Pbcn TiO₂ (110) slab model (α-PbO₂ prototype, 2 cation layers, no substrate), indexing cell: 4.5 × 5.5 × 4.9 Å, adsorbates: none by LDA on r²SCAN+rVV10 geometries (remark: not checked against measurements) → specific surface energy (mean of both faces) 1.04 J/m2, abs. face-to-face vacuum-level offset 0.00 eV
amorphous In-Ga-Zn-O (In:Ga:Zn = 4:1:1), O atom (bonded to 3 In and 1 Zn; 2.51 Å from the defect) at an O vacancy holding two H (charge +2; as one H on metal and a hydroxyl; the missing O was bonded to 3 In and 1 Zn; nearest metals Zn at 1.9 Å, In at 2.1 Å, In at 2.2 Å, In at 2.4 Å and In at 3.6 Å) by DFT-r2SCAN (remark: such values missed their lab check; a learned potential made the glass) → oxygen-17 quadrupolar coupling C_Q 3.38 MHz, asymmetry parameter of the nuclear quadrupole interaction 0.48
atomic Ti adsorbed on Si/Ti-terminated C54-TiSi2(131) (axes a < b < c) by rev-vdW-DF2 (remark: this method missed its lab check) → E_f vs. bulk Ti 0.28 eV
gaseous OsO3F, name: fluorotrioxoosmium by B2GP-PLYP-D3(BJ)//ωB97X-D3(BJ) (remark: not checked against measurements; spin-contaminated) → anion vertical detachment energy 4.66 eV
gaseous GaMe3(NCMe), name: (acetonitrile)trimethylgallium by ωB97M-V//ωB97X-D3(BJ) → carbon 2p content of the orbital vacated by vertical electron removal 76 %, gallium 4p content of the orbital vacated by vertical electron removal 10 %, hydrogen 1s content of the orbital vacated by vertical electron removal 7 %, carbon 2s content of the orbital vacated by vertical electron removal 5 %, root-mean-square (RMS) radius of the orbital from which the electron is removed in vertical ionization 1.9 Å
amorphous Si₂₈B₂₄N₅₄C₈H₁₀ cell representing SiBCN with 8 at.% H, reaction Si-N + H2 → Si-H + H-N of one molecule with one Si-N bond, one reaction site selected for a low transition state, bond length 1.97 Å, 4 N on the attacked Si, 1 B and 3 Si on the leaving N, angles to that bond at N of 82°, 106° and 126° by PBE0-D3(BJ) on r²SCAN+rVV10 geometries (remark: not checked against measurements; the glass is a bond-switching model; this glass's gap and easiest reactions may be those of defects) → energy of the molecular precursor state relative to the gas-phase molecule plus the empty glass -0.14 eV
gas-phase dissociative ionization e⁻ + Si(O)MeCl → Si(O)Me⁺ + Cl + 2 e⁻ by B2GP-PLYP-D3(BJ)//ωB97X-D3(BJ) (remark: not checked against measurements) → thermodynamic threshold (T = 0 K) 12.61 eV
cubic AlRu (space group Pm3̄m), W substitutional on Al (W_Al), chemical-potential range limited by precipitation of the pure elements or by vacancies forming spontaneously, without other compounds as competing phases by optB86b-vdW on r²SCAN geometries (remark: not checked against measurements) → defect formation energy of dissolved W, Ru-rich chemical potentials, bulk W reference -0.91 eV, defect formation energy of dissolved W, Al-rich chemical potentials, bulk W reference 0.35 eV
the reaction CHCHCH* → C2H2* + CH* on Ni(111) by RPBE//rev-vdW-DF2 (remark: not checked against measurements) → ΔE_rxn (species adsorbed separately) -0.25 eV
a-SiO₂ with an OH site density of 4.1 sites/nm², reaction C2H5O* + H2O → EtOH + OH* at a full inhibitor layer of ethanol (bound by EtOH + OH* → C2H5O* + H2O; 3.4 per nm²), A = 1.45 nm² per cell by r²SCAN+rVV10 (remark: one patch of a glass that a learned potential made; the slab has a lower form) → atoms-in-molecules (AIM) charge of the reacting Si atom at the transition state 3.34 e, atoms-in-molecules (AIM) charge of the reacting H atom at the transition state 0.65 e
free-standing 2H-MoS₂ monolayer with F replacing one S atom and a neighbouring S atom missing from the same plane by dielectric-dependent range-separated hybrid r²SCAN → q at EF = E_VBM + Eg/2 0.00 e, most positive stable charge state 1 e, smallest stable q (signed) -1 e
β-Si₃N₄ (space group P6₃/m), missing Si atom (v_Si), charge -1, spin 1/2, about C1 symmetry, nucleus: Si with 4 N at 1.69 to 1.74 Å, 1.69 Å from the atom with the most spin by DD-PBE0 on HSE06 geometries (remark: the isotropic part lacks core polarization) → ²⁹Si Fermi contact term 24.4 MHz, anisotropic ²⁹Si hyperfine constant b (A∥ = a + 2b) -2.59 MHz
3-layer stack of H-MoTe2 in AbA BcB AbA stacking, stacking listed bottom to top, anions in uppercase by r²SCAN+rVV10 → perpendicular separation of neighbouring atomic planes across the gap between layers 1 and 2 from the bottom 3.568 Å, perpendicular separation of neighbouring atomic planes across the gap between layers 2 and 3 from the bottom 3.568 Å
Si dangling bond (backed by three Si) near the interface of HfO2/nitrided SiO2 on Si(001), 0.5 Å deep in Si, interface 4, bottom Si(001)/SiO₂ interface by DFT-HSE06 (remark: one site in one model) → total spin magnetisation in charge state -1 0.00 Bohr magnetons, shortest interatomic distance from the Si atom to a bonded neighbor, Si, charge state -1 2.378 Å, intrinsic atomic orbital charge, Si atom, q = -1 -0.31 e
amorphous In-Ga-Zn-O (In:Ga:Zn = 3:1:2), O atom (bonded to 1 In, 1 Ga and 2 Zn; 3.01 Å from the defect) at an O vacancy holding two H (charge 0; as two H on metals; the missing O was bonded to 2 In and 1 Ga; nearest metals Ga at 1.8 Å, In at 2.1 Å, In at 2.4 Å, Ga at 3.4 Å and Zn at 3.5 Å) by LAK on r²SCAN geometries (remark: such values missed their lab check; a learned potential made the glass) → oxygen-17 quadrupolar coupling C_Q -2.14 MHz
gaseous TiPh(OMe)3 by PBE0-D3(BJ) → R(Ti-C), central atom-ligand 2.084 Å, R(Ti-O), central atom-ligand 1.776 Å, q(Ti) of the central atom, IAO 1.43 e, atoms-in-molecules (AIM) charge of the central Ti atom 2.22 e
Heusler InCu₂Sc (space group Fm3̄m) by DFT-PBEsol (remark: not checked against measurements) → ρλ at constant λ 13.2 ×10⁻¹⁶ Ω m²
restructured bare (010) surface of β-Ga₂O₃ following adsorption of 7.3 molecules of HBr per square nanometer, reaction HBr(g) → HBr(surface, split or whole), surface area of 1.37 nm² per cell by HSE06//r²SCAN+rVV10 (remark: not checked against measurements; a rebuilt layer, which a real surface needn't reach) → ΔEr averaged over coverage from 0 to this value -1.71 eV, mean ΔE_rxn from 5.1 nm⁻² up to this coverage -1.12 eV
GaMe3 adsorbed on bare θ-TaN(0001), ending in Ta, coverage 1.12 per nm², reacted: split into GaCH3 (on Ta), CH2 (on Ta), H (on Ta) and CH3 (on Ta), 2 Ga-C and 1 C-H bonds opened by vdW-DF2 (remark: the same calculation in r2SCAN+rVV10 missed its lab check; the surface is metastable, as it has a lower form; other products may be lower) → reaction energy for chemisorption from the gas, with reaction at the surface (negative = exothermic) -4.23 eV
gas-phase dissociative ionization e⁻ + TiCp2Cl → TiCp2 + Cl⁺ + 2 e⁻ by ωB97M-V//ωB97X-D3(BJ) (remark: not checked against measurements) → thermodynamic threshold (T = 0 K) 17.21 eV
diamond cubic Si, Mn substitutional (Mn_Si), total magnetic moment 3 μB for q = 0 and 4 μB for q = -1 by HISS (remark: may be a broken-symmetry spin state; the carrier changes its orbital on the way; such barriers missed their lab check, and real ones can be far lower) → Eb (Marcus), electron capture, q = 0 0.61 eV, Marcus-theory energy barrier to hole capture, initial charge -1 0.87 eV
h-BN (space group P63/mmc), vacancy of N next to interstitial H, at the measured lattice, charge -1, spin 1/2, about Cs symmetry, nucleus: H with 1 B at 1.17 Å, part of the defect, 2.28 Å from the atom with the most spin by PBEsol on HSE06 geometries → ¹H isotropic hyperfine coupling constant 6.37 MHz, ¹H dipolar hyperfine coupling T (A∥ = a_iso + 2T) 3.27 MHz, spin density integrated over the atom's Voronoi cell 0.037 electrons
hydroxylated monoclinic HfO2(-111), with 2.3 terminal OH and 2.3 bridging OH per nm², C atom (bonded to H and 2 N; C-N 1.33 Å) of intact adsorbed 1,2,4-triazole, coverage 0.76 per nm² by r²SCAN on r²SCAN+rVV10 geometries → ground-state QTAIM charge of C 1.12 e, Q_Bader of C (final state, incl. core-hole charge) -0.18 e, adsorbate's uptake of Bader electrons in response to core ionisation (overstates the charge transfer) 0.13
gas-phase dissociative electron attachment e⁻ + LaCl2(OiPr) → LaCl(OiPr)⁻ + Cl by ωB97M-V//ωB97X-D3(BJ) (remark: not checked against measurements) → thermodynamic threshold (T = 0 K) 4.45 eV
the gas-phase dissociative ionization e⁻ + Si(OMe)2(OEt) → Si(OMe)(OEt) + OCH3⁺ (rearranged) + 2 e⁻ by r²SCAN-D4//ωB97X-D3(BJ) (remark: not checked against measurements) → thermodynamic threshold (T = 0 K) 10.33 eV
adsorbate-free Mo(110), surface Mo atom (bonded to 10 Mo, and to O of the adsorbate; 0.2 Å above the adsorbate-free surface's top heavy atom; one of 3 alike) beside intact adsorbed Hf(OMe)4, 0.89 nm⁻² coverage by PBEsol ΔSCF on r²SCAN+rVV10 geometries (remark: its lab check passed, but had no case like this) → binding energy of the Mo 3d5/2 photoemission line (zero at the Fermi level, calibrated using one measured line) 227.96 eV, Mo 3d5/2 CLS relative to the substrate component 0.06 eV
single Na atom on freestanding 1T-PtS₂ monolayer with one S vacancy in the top S layer, relaxed adsorption configuration, approached from below by r²SCAN+rVV10 (remark: this method missed its lab check) → z − z_mid, with z_mid the mid-plane of the sheet -3.07 Å
gaseous CF3CH=CHF, name: (E)-1,3,3,3-tetrafluoropropene by ωB97X-D3(BJ) → smallest carbon-fluorine bond distance 1.335 Å, largest carbon–fluorine bond length 1.347 Å, length of the C–H bond 1.084 Å, length of the shortest C-C bond 1.319 Å, bond length r_max(C–C) 1.493 Å
EtCOOH adsorbed on bare Rh(111), coverage 1.01 per nm², intact by r²SCAN+rVV10 → shortest bond from adsorbate O to surface Rh 2.11 Å, largest change in d(C–O) from the free to the adsorbed molecule -0.046 Å, largest change in d(O–H) from the free to the adsorbed molecule 0.036 Å
Ge interstitial in a-SiO₂, in charge state +3, EF = (E_VBM + E_CBM)/2, averaged over the most favourable site per cell by r²SCAN+rVV10 on r²SCAN geometries (remark: not checked against measurements; a learned potential made the glass; charge or spin leaves the guest in some cells) → solution energy referenced to bulk Ge 8.18 eV, solution energy (atomic Ge reference) 4.12 eV
reaction Cu(acac)* → Cu* + acac* on Cu(111), acac: acetylacetonate by rev-vdW-DF2 → dTS(Cu-O), breaking bond 2.54 Å, abs(ν_imag) at the TS, rigid slab 50 cm⁻¹, Bader charge on the adsorbate in the transition state (net) -0.63 e, ΔZPE‡ (forward) -0.04 eV
gaseous Re(NMe2)⁻, sextet, anion of: (dimethylamido)rhenium by ωB97X-D3(BJ) → Re Hirshfeld charge -0.55 e, partial charge of the N(CH₃)₂ ligand by Hirshfeld partitioning -0.45 e, Re Hirshfeld spin population 4.78, Hirshfeld spin population on the dimethylamido ligand 0.22